Q: What does diffusion Monte Carlo on cohesion (with LDA's fixed nodes) give for Mg(NH3)2Cl2 in Imma?
A: The cohesive energy by diffusion Monte Carlo is 3.49 eV per atom.

Task: estimate the r2SCAN+rVV10 result for Ca2SnCl6 in P-31m.
Answer: bulk modulus 34 GPa